First-principles data

a regular Ge-Ge bond with added NH near the interface of nitrided GeO2 on Ge(001), 1.1 Å into the Ge from interface 2
functional: HISS
remark: one site in one model; a lower structure may be missing; the defect moves or rebonds away from this site; not checked against measurements
ΔE of passivation with N$_{2}$ and H$_{2}$ molecular references at E$_{F}$ = E$_{midgap}$(Ge), negative = exothermic: -0.22 eV
ΔE$_{pass}$ for NH$_{3}$ → H$_{2}$ passivation (exothermic < 0), E$_{F}$ at midgap of Ge: 1.01 eV

regular Si-Si bond with added NH near the interface of SiO2 on Si0.5Ge0.5(001) strained to Si, 1.6 Å into the Si0.5Ge0.5 from interface 1
functional: hybrid DFT (HSE06)
remark: one site in one model; a lower structure may be missing; not checked against measurements
ΔE$_{pass}$ vs. N$_{2}$ and H$_{2}$ molecules, Fermi level at the Si$_{0.5}$Ge$_{0.5}$ midgap (exothermic < 0): -1.24 eV
passivation reaction energy (negative if exothermic) from NH3, releasing H2 (Fermi level at mid-gap of Si0.5Ge0.5): -0.13 eV

an O vacancy with added NH near the interface of orthorhombic Hf0.5Zr0.5O2(100) on amorphous SiO2, 0.3 Å into the orthorhombic Hf0.5Zr0.5O2 from interface 1
functional: HISS
remark: one site in one model; not checked against measurements
passivation reaction energy (negative if exothermic) exchanging atoms with N2 molecules and H2 molecules (Fermi level at mid-gap of orthorhombic Hf0.5Zr0.5O2): -0.56 eV
passivation reaction energy (negative if exothermic) from NH3, releasing H2 (Fermi level at mid-gap of orthorhombic Hf0.5Zr0.5O2): 0.67 eV

an As dangling bond (backed by one As, one Ga and one In) with added NH2 near the interface of Al2O3 on As-terminated In0.5Ga0.5As(001), 0.9 Å into the In0.5Ga0.5As from interface 1, the upper As-terminated (001) face of In0.5Ga0.5As against Al2O3
functional: HISS
remark: one site in one model; the site was built around H, so may be tight; a lower structure may be missing; the passivant also bonds to other atoms; its depth differs with its charge; not checked against measurements
ΔE$_{pass}$ vs. N$_{2}$ and H$_{2}$ molecules, Fermi level at the In$_{0.5}$Ga$_{0.5}$As midgap (exothermic < 0): -1.40 eV
defect passivation reaction energy from NH$_{3}$ evolving 1/2 H$_{2}$, exothermic negative, E$_{F}$ at midgap of In$_{0.5}$Ga$_{0.5}$As: -0.18 eV